Compound & Symmetry & Case & Method & Remark & ⁴⁷Ti anisotropic hyperfine coupling b (A∥ = a + 2b) [MHz] \\
\hline
monoclinic HfO$_{2}$ & P2$_{1}$/c & N$_\text{O}$-Ti$_\text{Hf}$, charge +2, spin 1/2, on the O site with 3 Hf at a mean 2.08 Å, about C1 symmetry, nucleus: Ti with 6 O at 1.92 to 2.26 Å and 1 N at 2.01 Å, part of the defect, 2.01 Å from the atom with the most spin & PBEsol on HSE06 geometries & transition-metal guests' couplings missed their lab check; the orbital term is left out, and may be large & -0.44 \\
β-Si$_{3}$N$_{4}$ & - & C$_\text{Si}$-Ti$_\text{Si}$, charge -1, spin 1/2, about Cs symmetry, nucleus: Ti with 5 N at 1.93 to 2.42 Å, part of the defect and with the most spin & r2SCAN on HSE06 geometries & transition-metal guests' couplings missed their lab check; the orbital term is left out, and may be large; in a test radical the isotropic part was over 25% off the all-electron value & -12.9 \\
anatase TiO$_{2}$ & I4$_{1}$/amd & N$_\text{O}$-N$_\text{O}$, charge +1, spin 1/2, about Cs symmetry, nucleus: Ti with 5 O at 1.93 to 2.01 Å and 1 N at 2.05 Å, 2.05 Å from the atom with the most spin & PBEsol on HSE06 geometries & hardly checked against measurements for such a metal; this charge is never the stable one; the orbital term is left out, and may be large & 2.72 \\
MgO & Fm-3m & Ti on Mg's site next to a vacancy of Mg, charge -2, spin 1, about C2v symmetry, nucleus: Ti with 6 O at 2.09 to 2.21 Å, part of the defect and with the most spin & PBEsol on HSE06 geometries & transition-metal guests' couplings missed their lab check; the orbital term is left out, and may be large & -6.87 \\
hafnon (HfSiO$_{4}$) & - & F$_\text{O}$-Ti$_\text{Hf}$, charge 0, spin 1/2, about Cs symmetry, nucleus: Ti with 7 O at 2.01 to 2.33 Å, part of the defect and with the most spin & PBEsol on HSE06 geometries & transition-metal guests' couplings missed their lab check; the orbital term is left out, and may be large & 15.5 \\
ordered Hf$_{0.5}$Zr$_{0.5}$O$_{2}$ & Pc & Al$_\text{Hf}$-Ti$_\text{Hf}$, polar orthorhombic phase, Hf and Zr in alternate (001) planes, charge -2, spin 1/2, about C1 symmetry, nucleus: Ti with 6 O at 1.98 to 2.19 Å, part of the defect and with the most spin & r2SCAN on HSE06 geometries & transition-metal guests' couplings missed their lab check; the orbital term is left out, and may be large; in a test radical the isotropic part was over 25% off the all-electron value & 14.6 \\